According to r2SCAN on HSE06 geometries, a Ga monovacancy next to a F atom occupying a N lattice site in GaN (gallium nitride) (charge 0, spin 1/2, about C1 symmetry, nucleus: Ga with 4 N at 1.93 to 1.95 Å, 1.93 Å from the atom with the most spin) (remark: the isotropic part lacks core polarization; in a test radical the isotropic part was over 25% off the all-electron value) has an isotropic ⁶⁹Ga hyperfine coupling a of -99.1 MHz and an axial ⁶⁹Ga hyperfine coupling b (A∥ = a + 2b) of 3.47 MHz.